DFT results

monoclinic HfO2 (P21/c), interstitial H next to interstitial N; HSE06 (remark: the host may rearrange around H_i–N_i(-4); H_i–N_i(-4) may not be converged; H_i–N_i can rearrange into a lower defect; N_i(-3) can rearrange into a lower defect; the host may rearrange around N_i(-3); N_i can rearrange into a lower defect); pair binding energy for H_i^-1 + N_i^-3 -> (H_i–N_i)^-4 (positive if bound) -0.30 eV